Simulation summary

SCAN predicts that SrPbHf2O6 in Fm-3m, No. 225 (using the SrCaHf2O6 cell parameters) (remark: doubtful) has a harmonic average of the effective mass of holes over crystal directions of 1.471 m_e. rev-vdW-DF2 gives AlBP2 in C2/m, No. 12 (+1% strain applied along the [010] axis) a cell length a of 24.05 Å, a cell parameter along the b axis of 3.413 Å, a lattice constant c of 6.019 Å, a theoretical density of 2.719 g/cc, an average nearest-neighbor distance ⟨dNN⟩ of 2.039 Å and a shortest B–X distance (X in the first shell) of 1.767 Å. SevenNet-0 (machine-learned potential) predicts that Mg3CdZn2O6 in Cm, No. 8 (-1% (001) biaxial strain) has a cell volume per atom of 12.9 Å^3/atom. PBEsol+D3 predicts that CdZnSe2 in R3m, No. 160 (+3% (0001) biaxial strain) has a ΔE vs. the undeformed cell of 12.99 meV per atom and a mean in-plane stress σ∥ (positive = tensile) of 2.686 GPa. r²SCAN+rVV10 gives WMoSi4 in P4/mmm, No. 123 a cell volume per atom of 13.3 Å^3/atom. revPBE gives SrZrFe4 in F-43m, No. 216 (at p = 4 GPa) an electronic density of states at the Fermi level N(EF) of 1.471 states/eV per atom, a spin polarization around the Fermi energy of -26.99 % and a maximum spin magnetic moment on a single atom of 2.037 μB. DFT (PBE) gives Ta5W2C7 in R-3m a mean density of states in a window of roughly ±0.4 eV centred on EF of 0.367 states/eV per atom. DFT (PBEsol) gives Sr2TiFeO6 in P4/mmm, No. 123 a ΔHf of -2.67 eV atom⁻¹. DFT (PBE) predicts that a two-dimensional (2D) nanosheet of PbO (+1.5% in-plane uniaxial strain perpendicular to the shortest lattice vector) has an average nearest-neighbor distance ⟨dNN⟩ of 2.348 Å, a thickness excluding van der Waals radii of 2.384 Å, a shortest O–X distance (X in the first shell) of 2.348 Å, a longest O bond length in the first coordination shell of 2.366 Å and a transverse in-plane strain ε_trans of -1.483 %. TPSS predicts that WMoGeSi3 in Amm2 has a mean density of states in a window of roughly ±0.2 eV centred on EF of 0.090 states/eV per atom. PET-OMat-S (machine-learned potential) gives a two-dimensional (2D) nanosheet of Zr3VS8 a ΔHf of -1.33 eV atom⁻¹. rev-vdW-DF2 predicts that In4C2Ge in R3m, No. 160 has a mean density of states in a window of roughly ±0.2 eV centred on EF of 0.317 states/eV per atom.